crystal & space group & method & result \\
\hline
W-Pt-Pd compound WPtPd & Imm2, no. 44 & r2SCAN & mass density 17.85 g/cm3; mean distance to the closest neighbouring atom 2.726 Å; a-axis lattice constant 2.773 Å; cell parameter along the b axis 3.945 Å; c-axis lattice parameter 8.257 Å; average distance from W to its 12 nearest neighbors 2.768 Å \\
Al2TeSSe & No. 9 & r2SCAN & cell volume per atom 28.8 A^3/atom \\